Computed values

A surface Mo atom (bonded to 10 Mo, and to Ru of the adsorbate; 0.1 Å above the adsorbate-free surface's top heavy atom) beside intact adsorbed (2,4-dimethylpentadienyl)(ethylcyclopentadienyl)ruthenium on bare Mo(110) (coverage 0.89 per nm²) was studied in r2SCAN on r2SCAN+rVV10 geometries (remark: partly dissociated, with a bond stretched by over 18%), where its Bader charge of Mo (ground state) equals 0.07 e and its Bader charge of Mo (with the core hole, counting its charge) equals -0.35 e.